DFT results

* adsorbed CH3F on Si–Ti-terminated C54-TiSi2(131) (lattice constants ordered a < b < c): detailed balance with unit sticking on r2SCAN+rVV10//rev-vdW-DF2 (remark: the same calculation in rev-vdW-DF2 missed its lab check on binding energies) log10 of the thermal desorption rate constant k_des in s⁻¹ at 200 °C 6.0, log10 of the thermal desorption rate constant k_des in s⁻¹ at 300 °C 7.5, log10 of the thermal desorption rate constant k_des in s⁻¹ at 400 °C 8.5
* Al(CH3CH(CH2)CH3)3 adsorbed on Al/Ru-terminated RuAl(110): detailed balance with unit sticking on rev-vdW-DF2 (remark: this method missed its lab check on binding energies) log10 of the thermal desorption rate constant k_des in s⁻¹ at 200 °C -8.9, log10 of the thermal desorption rate constant k_des in s⁻¹ at 300 °C -3.8, log10 of the thermal desorption rate constant k_des in s⁻¹ at 400 °C -0.3
* surface-bound AlCl3 on aluminum-terminated Ni2Al3(10-11): detailed balance with unit sticking on optB88-vdW//rev-vdW-DF2 (remark: the same calculation in rev-vdW-DF2 missed its lab check on binding energies) log10 of the thermal desorption rate constant k_des in s⁻¹ at 200 °C -11.0, log10 of the thermal desorption rate constant k_des in s⁻¹ at 300 °C -6.3, log10 of the thermal desorption rate constant k_des in s⁻¹ at 400 °C -3.0
* Si-terminated HfSi(210) slab with SiHI3 adsorbed (bulk axes b < c < a): detailed balance with unit sticking on RPBE//rev-vdW-DF2 (remark: the same calculation in rev-vdW-DF2 missed its lab check on binding energies; an adsorbate has partly split; some starts fell apart, so it may be short-lived) log10 of the thermal desorption rate constant k_des in s⁻¹ at 200 °C 7.6, log10 of the thermal desorption rate constant k_des in s⁻¹ at 300 °C 9.2, log10 of the thermal desorption rate constant k_des in s⁻¹ at 400 °C 10.3